HSE06 run on K2SiAsP (space group Ima2) finished: calculated smallest direct gap = 2.360 eV, hole mass (harmonic mean over directions) = 0.929 m_e
HSE06 run on ordered Hf0.25Zr0.5Ti0.25O2 (space group C222, no. 21), +3% biaxial strain in the (010) plane, other dimensions held finished: calculated smallest direct gap = 4.255 eV
PBEsol+D3 run on ordered Mg0.6Zn0.3Hg0.1S0.2Te0.8 (space group Cm, no. 8), -1% biaxial strain in the (100) plane finished: calculated smallest direct gap = 0.683 eV
PBEsol run on PbScIO6 (space group P312, no. 149) (remark: doubtful: two programs disagree under PBEsol) finished: calculated smallest direct gap = 1.167 eV
DD-RSH-CAM run on CO2 (space group Pnma, no. 62), at 1 GPa finished: calculated smallest direct gap = 12.39 eV
r2SCAN0 run on CH3Cl (space group Cmc2_1, no. 36), at 6 GPa finished: calculated smallest direct gap = 8.624 eV
HSE06 run on YbHOSe (space group P21/m) (remark: 4f levels left out) finished: calculated smallest direct gap = 3.778 eV
r2SCAN+D3(BJ) run on tetragonal CaTiO3 (space group I4/mcm), +0.75% uniaxial strain along [110] finished: calculated smallest direct gap = 2.756 eV [lab value: unstrained CaTiO3 (orthorhombic perovskite, Pnma): smallest direct gap = 3.5 eV (Gamma-Gamma, approximate)]
HSE06 run on chalcopyrite GaCuSe2, +1.6% biaxial strain in the (110) plane finished: calculated smallest direct gap = 1.342 eV, median energy of the optical transitions = 5.759 eV, energy relative to the unstrained cell = 4.466 meV/atom, mean in-plane stress, positive in tension = 1.889 GPa [lab value: unstrained GaCuSe2 (chalcopyrite, I-42d): band gap = 1.67 eV (direct)]
HSE06 run on C6H14N8NiO2 (space group P2_1/c, no. 14), at 8 GPa finished: calculated smallest direct gap = 2.777 eV
PBEsol run on TaNa2CsTeSe3 (space group Cm, no. 8) finished: calculated smallest direct gap = 1.637 eV
rVV10 run on C4H8N10O8 (space group P-1), +0.8% biaxial strain in the (010) plane finished: calculated smallest direct gap = 2.577 eV